r²SCAN run on rhombohedral Co9ZrMg2 (space group R-3m) finished: nearest neighbours (Co–Co) = 2.38 Å, nearest neighbours (Zr–Co) = 2.78 Å, nearest neighbours (Mg–Co) = 2.79 Å